adsorbate-free TiN(100) paired with non-crystalline SiO₂ bearing 4.1 OH per square nanometre, initial uptake of MoOF4 after the inhibitor (dimethylamino)trimethylsilane (100 Pa; a layer with a one-molecule gap in each cell wherever it stays), precursor partial pressure 10 Pa; transition-state theory on r2SCAN+rVV10 (no better than guessing on published processes) (remark: this method missed its lab check on sticking probabilities; first steps on ideal surfaces, not a film's selectivity; one patch of a glass that a learned potential made; the slab has a lower form; this approach missed its lab check on selectivity); decimal log of the ratio of uptake rates on TiN(100) and on SiO₂ at 250 °C 5.7